Simulation summary

HSE06 run on β-Si3N4, Ir atom occupying a Si lattice site, charge -1, spin 1, about Cs symmetry, nucleus: Ir with 5 N at 1.94 to 2.51 Å, part of the defect and with the most spin (remark: transition-metal guests' couplings missed their lab check; the ground state is unsure; much of the isotropic part may be the PAW potential's error; the PAW potential made test molecules' isotropic parts too large; the orbital term is left out, and may be large; the isotropic part lacks core polarization; in a test radical the isotropic part was over 25% off the all-electron value) finished: isotropic ¹⁹³Ir hyperfine coupling a = -63.8 MHz
DD-PBE0 on HSE06 geometries run on wurtzite AlN in P63mc, Ir on Al's site, charge -2, spin 1, about C3v symmetry, nucleus: Ir with 4 N at 2.03 to 2.25 Å, part of the defect and with the most spin (remark: transition-metal guests' couplings missed their lab check; much of the isotropic part may be the PAW potential's error; the PAW potential made test molecules' isotropic parts too large; the orbital term is left out, and may be large; the isotropic part lacks core polarization) finished: isotropic ¹⁹³Ir hyperfine coupling a = -51.9 MHz